When Te substituting for In in zinc-blende InP (space group F-43m) (1 in 16) is calculated with mBEEF, the calculated widest gap near the Fermi level is 0.885 eV and the calculated gap between filled and empty levels is 0.000 eV. In the lab, undoped InP (cubic (-43m), F-43m) shows a band gap of 1.35 eV. When a (100)-oriented Co1 Ir3 Ru1 surface (space group C2/m, monoclinic) (9.7 Å slab) is calculated with GGA-PBEsol, the work function is 5.11 eV.